First-principles data

Within MACE-MPA-0 (machine-learned potential), TaNbCo2Si2 in P-4m2 (+1.5% biaxial strain in the (001) plane, other dimensions held) is found to have a strain energy of 9.321 meV atom⁻¹ and a ⟨σ∥⟩ (tension positive) of 6.386 GPa.
Within PET-OMat-S (machine-learned potential), the tantalum tungsten molybdenum nitride Ta₂W₂MoN₅ in No. 156 (+1.6% [0001] uniaxial strain) is found to have a strain energy of 3.651 meV atom⁻¹ and an applied uniaxial stress (σ > 0 for tension) of 6.597 GPa.